Calculated properties

[MACE-MPA-0 (machine-learned potential)] InCuSnS3 (Ama2, No. 40): heat of formation = -0.36 eV/atom
[DFT (r2SCAN)] AuAg8 (I4/mmm): heat of formation = -0.03 eV/atom